{"formula": "L21 Ru2NbAl", "xc": "LAK", "remark": "not checked against measurements; it has a gap in HSE06, so may be no metal", "resistivity–mean free path product, constant-λ approximation [×10⁻¹⁶ Ω m²]": 456}
{"formula": "the reaction hfac* + HI* → Hhfac* + I* on Ir(111)", "case": "Hhfac: hexafluoroacetylacetone (enol), hfac: hexafluoroacetylacetonate", "xc": "harmonic transition-state theory on rev-vdW-DF2", "remark": "this method missed its lab check on barriers", "log10 of the forward rate coefficient in s⁻¹ per surface site at 200 °C, for unit coverages of the reactants": 11.8, "log10 of the forward rate coefficient in s⁻¹ per surface site at 300 °C, for unit coverages of the reactants": 11.8, "log10 of the forward rate coefficient in s⁻¹ per surface site at 400 °C, for unit coverages of the reactants": 11.8, "log10 of the reverse rate constant in s⁻¹ at 300 °C, per site at unit coverages": -1.6}
{"formula": "Ta", "sg": "Im-3m", "case": "free-standing 1.81 nm thick (111) film, 19 atomic layers, 300 K, current along [1-21]", "xc": "r2SCAN", "remark": "not checked against measurements; magnetic here, unlike the bulk, perhaps spuriously; functionals differ widely on its moments", "conductance per unit width in the ballistic limit [G₀/nm]": 14.1, "ballistic conductance per unit cross-sectional area [×10¹⁵ S/m²]": 0.603, "(G_bal/A)/(G_bal/A)_bulk": 0.351, "conductivity normalised by its bulk value at the same constant τ": 0.170, "majority-spin fraction of the ballistic conductance [%]": 54}
{"formula": "clean TiN(100) surface", "case": "P atom (bonded to 3 H, and to Ti of the surface) of intact adsorbed PH3, 0.86 nm⁻² coverage", "xc": "PBEsol ΔSCF on r²SCAN+rVV10 geometries", "remark": "its lab check passed, but had no case like this", "binding energy of the P 2p3/2 photoemission line (zero at the Fermi level, calibrated using one measured line) [eV]": 131.69}
{"formula": "tantalum adatom layer on the silicon-terminated TaSi2(10-12) surface", "case": "in-plane cell area 1.53 nm²", "xc": "RPBE//rev-vdW-DF2", "remark": "not checked against measurements; at best metastable in rev-vdW-DF2; lies above a mixture of thinner and denser layers in rev-vdW-DF2; may be far too high, as forms that rebuild the surface were set aside", "E_f per adsorbate at 7.9 nm⁻² (average, referenced to bulk Ta) [eV]": 0.46}
{"formula": "gas-phase dissociative ionization e⁻ + GeH2(OMe2) → GeH(OMe2) + H⁺ + 2 e⁻", "xc": "CCSD(T)//ωB97X-D3(BJ)", "remark": "not checked against measurements", "thermochemical reaction threshold ΔE(0 K) [eV]": 16.63}
{"formula": "pristine W(110) compared to a-SiO2 with a surface OH density of 4.1 per nm²", "case": "initial uptake of trichloro(cyclopentadienyl)hafnium after the inhibitor acetylacetone (enol) (100 Pa; a layer with a one-molecule gap in each cell wherever it stays), P_prec = 10 Pa", "xc": "transition-state theory on optB88-vdW//r²SCAN+rVV10 (no better than guessing on published processes)", "remark": "r2SCAN+rVV10 missed its lab check on sticking probabilities; first steps on ideal surfaces, not a film's selectivity; one patch of a glass that a learned potential made; the limits are for a further step that takes 1 s or no time; the slab has a lower form; this approach missed its lab check on selectivity; uptake on SiO2 may be too low; uptake on W(110) may be too high", "lower limit of the common logarithm of the W(110)-to-SiO2 uptake-rate ratio at 350 °C": -1.7, "maximum log10 ratio of uptake rates, W(110) over SiO2, at 350 °C (upper bound)": 1.8}
{"formula": "gas-phase dissociative ionization e⁻ + AlMe(tBu) → AlMe⁺ + tBu + 2 e⁻", "xc": "PBE0-D3(BJ)//ωB97X-D3(BJ)", "remark": "not checked against measurements", "thermochemical reaction threshold ΔE(0 K) [eV]": 8.99}
{"formula": "In-Ga-Zn oxide (amorphous, 1:3:6 metal atomic ratio)", "case": "O atom (bonded to 2 Ga and 1 Zn; to 1 In, 2 Ga and 1 Zn without the defect; 3.60 Å from the defect) at interstitial H (charge +1; as a hydroxyl; nearest metals Ga at 2.3 Å, Zn at 2.5 Å, In at 2.6 Å, In at 2.9 Å and Ga at 2.9 Å)", "xc": "r2SCAN", "remark": "not checked against measurements; a learned potential made the glass; without the cell's charged background, about 0.2 eV higher per unit of positive charge; with the core hole its sign may differ", "initial-state O 1s core-level shift (CLS) from the mean O binding energy in the defect-free film [eV]": -0.40, "initial-state O 1s core-level binding energy shift relative to the same atom in the defect-free structure [eV]": -0.30}
{"formula": "Ta_Mo + H adatom pair in a suspended 2H-MoSe2 monolayer", "xc": "rev-vdW-DF2", "remark": "the same atoms are lower as another defect; a lower bound, as the guest's own compounds aren't counted; not checked against measurements", "Mo-rich neutral formation energy relative to bcc Ta for Ta and gas-phase H2 for H [eV]": 0.32, "Se-rich neutral formation energy relative to bcc Ta for Ta and gas-phase H2 for H [eV]": -1.53}
{"formula": "delta-Ni2Al3", "case": "crystal structure from r2SCAN", "xc": "LAK + Boltzmann transport with a constant mean free path", "remark": "the same calculation in r2SCAN missed its lab check", "low-field Hall coefficient R_0 for H ∥ a at T = 295 K [×10⁻¹⁰ m³/C]": 3.01, "initial slope dρ_H/dB of the ordinary Hall resistivity at 295 K for B ∥ c (negative if electron-like) [×10⁻¹⁰ m³/C]": 4.07, "ordinary Hall coefficient R_0 in the weak-field limit at 295 K, averaged over directions (negative for electron-like carriers) [×10⁻¹⁰ m³/C]": 3.36}
{"formula": "reaction SiOC(CH3)(CHC(CH3)(O))* → acac* + Si* on Si-terminated PtSi(011) (axes b < a < c)", "case": "acac: acetylacetonate", "xc": "r²SCAN+rVV10//rev-vdW-DF2", "remark": "not checked against measurements", "ΔE_rxn (species adsorbed separately) [eV]": 0.29}
{"formula": "gas-phase dissociative ionization e⁻ + MoO2Cl2(NMe3) → MoOCl2(NMe3) + O⁺ + 2 e⁻", "xc": "r²SCAN-D4//ωB97X-D3(BJ)", "remark": "not checked against measurements; a ground state's spin is unsure", "thermochemical reaction threshold ΔE(0 K) [eV]": 19.63}
{"formula": "ferroelectric LiNbO3", "sg": "R3c", "case": "Nb-site Na (Na_{Nb})", "xc": "DD-RSH-CAM", "remark": "this charge state isn't settled", "shortest Na–O separation, defect charge 0 [angstrom]": 2.09, "distance of the Na atom from the lattice site, charge 0 [angstrom]": 0.48, "shortest Na–O separation, defect charge -4 [angstrom]": 2.18, "distance of the Na atom from the lattice site, charge -4 [angstrom]": 0.05}
{"formula": "zinc-blende GaAs", "sg": "F-43m", "case": "defect pair of Ga-site Si and H at an interstitial site (Si_{Ga}–H_{i}), charge 0, C3v symmetry, local vibrational mode: the highest of 3, mainly a stretch of Si-H", "xc": "RPBE at r²SCAN's lattice", "harmonic wavenumber for a supercell of 64 lattice sites with single-k-point sampling [cm-1]": 1850}
{"formula": "clean Mo(110)", "case": "surface Mo atom (bonded to 10 Mo, and to N and Ti of the adsorbate; 0.2 Å above the adsorbate-free surface's top heavy atom) beside intact adsorbed Ti(NMe2)4, 0.89 nm⁻² coverage", "xc": "PBEsol ΔSCF on r²SCAN+rVV10 geometries", "remark": "its lab check passed, but had no case like this", "binding energy of the Mo 3d5/2 photoemission line (zero at the Fermi level, calibrated using one measured line) [eV]": 227.72, "E_B(Mo 3d5/2) − E_B(substrate Mo 3d5/2) [eV]": -0.18}
{"formula": "P21/c HfO2", "case": "film constrained in plane to the (011) net of the polar phase, biaxially strained by +1%, in its own energetically favored orientation", "xc": "r²SCAN+rVV10", "remark": "not checked against measurements", "pseudocubic lattice parameter, shortest axis [angstrom]": 4.970, "pseudocubic lattice parameter b_pc, with a_pc ≤ b_pc ≤ c_pc [angstrom]": 5.218, "longest cell edge in the pseudocubic setting [angstrom]": 5.283}
{"formula": "free-standing fluorite (Fm-3m) CeO2(100) slab with 6 cation layers", "case": "unpassivated", "xc": "HSE06 on r²SCAN+rVV10 geometries", "remark": "this method missed its lab check; the k-mesh can miss a band edge", "E_vac − E_VBM(bulk) averaged over both surfaces [eV]": 8.30}
{"formula": "gaseous TaCl4(NMe2)", "case": "name: tetrachloro(dimethylamido)tantalum", "xc": "ωB97M-V without VV10//ωB97X-D3(BJ)", "remark": "not checked against measurements", "mean electronic polarisability at zero frequency [Å3]": 20.3}
{"formula": "intermediate in the aqueous cleavage of the Si-Si bond of SiH2(OH)-SiH3 (a cluster model of silicon) by water", "case": "3 further explicit waters, in pure water, direct path with no adduct; at this point: with the bond broken and a new group on the center", "xc": "B3LYP-D4/C-PCM", "length of the Si–Si bond to the leaving group [angstrom]": 4.191}
{"formula": "[Ru(C4H13N3)(H2O)3]³⁺ complex in water", "case": "octahedral, doublet, ligand bound by 3 amine N; ligand, in any protonation state: diethylenetriamine", "xc": "ωB97M-V/SMD//B3LYP-D4 with no outer waters", "lowest Wiberg bond order from Ru to the ligand's amine N": 0.50, "highest Wiberg bond order from Ru to the ligand's amine N": 0.51, "Ru–O(water) Wiberg bond order": 0.30}
{"formula": "MgO", "sg": "Fm-3m", "case": "Au on Mg's site, charge -1, no free-carrier scattering, 1e20 defects/cm³", "xc": "PBEsol (partly with r²SCAN force constants) + T-matrix and Boltzmann transport", "remark": "the same calculation in r2SCAN missed its lab check on dopants that give free carriers; the defect's scattering is probably a little low; may not be converged in the phonon mesh", "κ_L reduction at room temperature [%]": 32, "additional thermal resistivity at room temperature [m K/kW]": 8.9}
{"formula": "electron-induced heterolytic cleavage WFCl5 → WCl5⁺ + F⁻ in the gas phase", "xc": "ωB97M-V//ωB97X-D3(BJ)", "remark": "not checked against measurements", "thermochemical reaction threshold ΔE(0 K) [eV]": 9.06}
{"formula": "isolated neutral Cr–Lu atom pair", "case": "collision: head-on, energy: CM frame, electronic state: lowest found", "xc": "scalar-relativistic CCSD(T)", "remark": "not checked against measurements; less sure, as one determinant describes the pair poorly", "turning-point distance for a collision energy of 1 eV [angstrom]": 1.948, "turning-point distance for a collision energy of 3 eV [angstrom]": 1.732, "turning-point distance for a collision energy of 10 eV [angstrom]": 1.506}
{"formula": "Al-doped monoclinic HfO2 (P21/c) with Al on 6.25% of cation sites and charge-compensating vacancies on 1.56% of O sites", "case": "ε_xx = ε_yy = +3% referred to the polar phase's (111) plane, this phase's own lowest-energy orientation, one SQS realization, Hf30Al2O63", "xc": "r²SCAN+rVV10", "average transverse effective charge Z*_T of Al [e]": 3.35, "average transverse effective charge Z*_T of Hf [e]": 5.11, "average transverse effective charge Z*_T of O [e]": -2.54}
{"formula": "amorphous InGaZnO4 with 6.9 OH per nm²", "case": "O atom (bonded to H and C, and to Ga of the surface; donating an H bond to O) of intact adsorbed iPrOH, coverage 0.86 per nm²", "xc": "HSE06 ΔSCF on r²SCAN+rVV10 geometries", "remark": "its lab check passed, but had no case like this; one small patch, and a learned potential made the glass; the surface is metastable, as it has a lower form", "binding energy E_b of the oxygen 1s level with respect to the vacuum level of the surface without adsorbates (calibrated to one measured line) [eV]": 537.88, "E_B(O 1s) − E_B(substrate O 1s) [eV]": 3.35}
{"formula": "isolated neutral Zr–Lu atom pair", "case": "pair potential normalized to the Coulomb repulsion of the bare nuclei, lowest electronic state obtained", "xc": "scalar-relativistic r²SCAN", "remark": "not checked against measurements", "screening function at an interatomic distance of 0.35 Å": 0.0820, "screening function at an interatomic distance of 0.4 Å": 0.0642, "screening function at an interatomic distance of 0.45 Å": 0.0508, "screening function at an interatomic distance of 0.5 Å": 0.0401, "screening function at an interatomic distance of 0.6 Å": 0.0250, "screening function at an interatomic distance of 0.7 Å": 0.0165}
{"formula": "amorphous Ga-Zn-O with Ga:Zn = 5:1", "case": "O atom (bonded to 3 Ga; to 2 Ga and 1 Zn without the defect; 3.00 Å from the defect) at interstitial H (charge -1; as H on metal; nearest metals Ga at 1.5 Å, Ga at 1.8 Å, Ga at 3.0 Å, Ga at 3.1 Å and Ga at 3.2 Å)", "xc": "r2SCAN", "remark": "such values missed their lab check; a learned potential made the glass; usually not the lowest form at this charge; the sign means little, as η is near 1", "¹⁷O C_Q [MHz]": 3.66, "quadrupolar asymmetry parameter η_Q": 0.98}
{"formula": "Ni(CH2CHCH2)_ads → Ni_ads + CH2CHCH2_ads on Ni/Si-terminated NiSi(111)", "xc": "RPBE//rev-vdW-DF2", "remark": "the saddle has no imaginary mode on a rigid slab", "intrinsic activation energy of the surface step, from the adsorbed reactant [eV]": 1.05}
{"formula": "cyclo[C(CHC)CH(O)CCHCHCH]* → cyclo[C(CHC)CCHCHCCH(O)]* + H* on Ru(10-15)", "xc": "RPBE//rev-vdW-DF2", "intrinsic activation energy of the surface step, from the adsorbed reactant [eV]": 0.77}
{"formula": "the aqueous equilibrium [Ru(H2O)6]³⁺ + C2H3N3 ⇌ [Ru(C2H3N3)(H2O)5]³⁺ + H2O", "case": "ligand, in any protonation state: 1,2,3-triazole", "xc": "r²SCAN-D4/SMD//B3LYP-D4 with no outer waters", "remark": "the same calculation in ωB97M-V/SMD missed its lab check; the method's mean absolute error on like measurements is 8.8 log units", "log10 of the association constant at 25 °C": 9.8}
{"formula": "electron-induced heterolytic cleavage SnCl3I → SnCl3⁺ + I⁻ in the gas phase", "xc": "CCSD(T)//ωB97X-D3(BJ)", "remark": "not checked against measurements", "thermochemical reaction threshold ΔE(0 K) [eV]": 8.14}